TiAl2GaO6 (R3) / WC (remark: doubtful: it includes the strain energy of another functional's geometry) / E_f -2.67 eV atom⁻¹
Al(001) surface, 4.0 Å thick layer / DFT-PBEsol / average DOS within approximately ±0.2 eV of the Fermi level 0.506 states/eV per atom
Cd2SSe (P3m1), (11-20) surface, 8.6 Å film / DFT-PBE / IP 5.97 eV
Hf2ZrIn3C6 (P2/m) / DFT-PBEsol / density 9.179 g/cm^3 / nearest-neighbor distance averaged over all atoms 2.317 Å / a 5.652 Å / b-axis length 3.373 Å / cell length c 8.209 Å / angle between the a and c axes of the conventional cell 91.39 °
GaAlSb2(11-20) surface (R3m), 8.7 Å thick layer / HSE06@PBE / electron affinity χ 3.79 eV
ZnGeN2 (R3m) / DFT-PBE / calculated band-gap energy 0.00 eV [experiment: ZnGeN2 (Pna21): band gap = 3.3 eV (approximate value)]
AlGa3N4, two-dimensional structure / PET-OMat-S (machine-learned potential) (remark: doubtful: the cell and its end members may not have kept one structure) / E_mix (reference: AlN and GaN sheets of the same type) 4.422 meV per atom
CsRbGe2Br6 (Pm), neutral Ge interstitial, 30-atom cell, from the pure elements / MACE-MPA-0 (machine-learned potential) / formation energy E_f 1.34 eV
ZnSnBi2 (R3m), (11-20) surface, 4.6 Å film / DFT-r2SCAN (remark: doubtful: it includes the strain energy of another functional's geometry) / surface energy σ 0.35 J/m2
MgNi2Sn(110) surface (Fm-3m), 4.4 Å thick layer / DFT-PBE / surface energy σ 0.94 J/m2
Nb2Mo3(100) surface (C2/m), 13.0 Å thick layer / r2SCAN+SOC / work function φ 4.00 eV
SnGe7Se8 (Cm), Bi_{Se} (site 6 of 6), 1-in-16 replacement / optB88-vdW / calculated largest energy gap near the Fermi level 0.647 eV / calculated HOMO-LUMO gap 0.000 eV